DFT results

In3Al2BN6 (space group P3m1); PBE; orientationally averaged effective hole mass (harmonic average): 0.339 m0
vacancy-ordered double perovskite Cs2SnBr6 (space group Fm-3m); PBE (remark: doubtful); orientationally averaged effective hole mass (harmonic average): 1.378 m0
GaAl2N3 (space group P63mc), shear strain of +5.4% between the [1-100] and [0001] directions; GLLB-SC; orientationally averaged effective hole mass (harmonic average): 0.768 m0
HfTiSi2O8 (space group I-4m2), on the lattice of HfZrSi2O8; PBE; orientationally averaged effective hole mass (harmonic average): 2.362 m0
α-CsSO2F (space group Pnma), -3% biaxial strain in the (001) plane; PBEsol; orientationally averaged effective hole mass (harmonic average): 7.176 m0; strain energy Es: 3.294 meV/atom; avg. in-plane stress (+ = tension): -0.706 GPa
W2Se3Te (space group P3m1), +0.5% equibiaxial strain in (0001); optB88-vdW; orientationally averaged effective hole mass (harmonic average): 0.993 m0; strain energy Es: 0.661 meV/atom; avg. in-plane stress (+ = tension): 0.937 GPa
BaSnO2 (space group Cmc21); LAK; orientationally averaged effective hole mass (harmonic average): 0.590 m0
NaLaTi2O6 (space group P4/mmm), +3.38% shear strain between [110] and [001]; PBEsol (remark: doubtful); orientationally averaged effective hole mass (harmonic average): 1.211 m0
Sn3ZnO4 (space group C2/m); rev-vdW-DF2; orientationally averaged effective hole mass (harmonic average): 1.194 m0
Ba3SrTe4 (space group Pm-3m), -1% uniaxial strain along [110]; LDA; orientationally averaged effective hole mass (harmonic average): 0.318 m0; strain energy Es: 0.488 meV/atom; axial stress under uniaxial loading (tensile positive): -0.397 GPa
Ba5Cl2Br8 (space group P4/n); PBE (remark: doubtful); orientationally averaged effective hole mass (harmonic average): 1.603 m0
CdZnSSe (space group P3m1); rSCAN; orientationally averaged effective hole mass (harmonic average): 0.385 m0
MgCdHfGeO6 (space group R3); mBJ; orientationally averaged effective hole mass (harmonic average): 2.056 m0
AsCl5 (space group P21/c); optB88-vdW (remark: doubtful); orientationally averaged effective hole mass (harmonic average): 3.669 m0
YScSi2O7 (space group C2), +0.75% equibiaxial strain in (001); LDA (remark: doubtful); orientationally averaged effective hole mass (harmonic average): 2.304 m0
ScIn3Al2N6 (space group Cm); SCAN; orientationally averaged effective hole mass (harmonic average): 1.171 m0